Computed values

FeSbV [P6<sub>3</sub>/mmc, #194], (11-20) surface, 8.7 Å thick film by r2SCAN+rVV10 (remark: doubtful: the run may have ended in a false, metastable or unconverged electronic or spin state) -> degree of spin polarisation around E<sub>F</sub> 6.27 %
Co<sub>3</sub>Sc<sub>2</sub>Si [P6<sub>3</sub>/mmc, #194], (10-10) surface, 4.3 Å thick film by r2SCAN meta-GGA (remark: doubtful) -> degree of spin polarisation around E<sub>F</sub> -31.98 %
CrFeIr<sub>2</sub> [Pmm2, #25], neutral V<sub>Cr</sub> center, simulation box of 32 atoms by DFT (PBEsol) (remark: doubtful) -> degree of spin polarisation around E<sub>F</sub> 3.46 %, net spin magnetic moment per cell 0.713 Bohr magnetons, largest local spin magnetic moment μ<sub>spin</sub> 1.786 Bohr magnetons
FeGeTa [P-62m, #189], Al<sub>Ge</sub> center (next to 6 Fe and 3 Ta), 11.1% Al-doped by HSEsol -> degree of spin polarisation around E<sub>F</sub> 10.33 %, largest local spin magnetic moment μ<sub>spin</sub> 2.621 Bohr magnetons
Co<sub>2</sub>Se<sub>3</sub>, (0001) film, approximately 10 Å thick, with Fe on the outermost Co sites by rVV10 -> degree of spin polarisation around E<sub>F</sub> -14.00 %
GaMgO<sub>4</sub>V [Imma, #74] by r2SCAN+D3(BJ) -> degree of spin polarisation around E<sub>F</sub> 99.98 %, largest local spin magnetic moment μ<sub>spin</sub> 1.629 Bohr magnetons
CrRu<sub>2</sub>Sn [R-3m, #166], Fe<sub>Cr</sub> center, 1 of 8 replaced by revTPSS -> degree of spin polarisation around E<sub>F</sub> 13.24 %, net spin magnetic moment per cell 2.38 Bohr magnetons, largest local spin magnetic moment μ<sub>spin</sub> 3.176 Bohr magnetons
AuCu3 [P63/mmc], Co substituting for Cu, 1 in 18 by HSE06 hybrid DFT -> degree of spin polarisation around E<sub>F</sub> -0.67 %, largest local spin magnetic moment μ<sub>spin</sub> 2.059 Bohr magnetons
K<sub>2</sub>O<sub>6</sub>SnTi [P4mm, #99] by r2SCAN meta-GGA -> degree of spin polarisation around E<sub>F</sub> -80.97 %, largest local spin magnetic moment μ<sub>spin</sub> 0.515 Bohr magnetons
AlCo<sub>2</sub>Ge [P4/mmm, #123], In<sub>Ge</sub> center, 1 of 8 replaced by DFT-LDA -> degree of spin polarisation around E<sub>F</sub> 0.62 %, net spin magnetic moment per cell 6.484 Bohr magnetons, largest local spin magnetic moment μ<sub>spin</sub> 0.455 Bohr magnetons
Co<sub>13</sub>V<sub>3</sub> [Amm2, #38] by DFT (PBEsol) (remark: doubtful: the average over energy may be far from the value at the Fermi level itself, and can even change the other way) -> degree of spin polarisation around E<sub>F</sub> -23.86 %
NbS<sub>8</sub>TaVW [Pmm2, #25] by rVV10 (remark: doubtful) -> degree of spin polarisation around E<sub>F</sub> -13.35 %